According to PBE, a neutral Mn-on-Ti antisite in pyrophanite (MnTiO3) in R-3 (40-atom cell) has a theoretical largest gap near E$_F$ of 0.823 eV and a theoretical HOMO-LUMO gap of 0.823 eV.